Calculations on Ca1 Hg1 I2 (space group R3̄m, no. 166) (+1.5% equibiaxial strain in (112̄0)) with r²SCAN0 yield a calculated electronic band gap of 5.1 eV.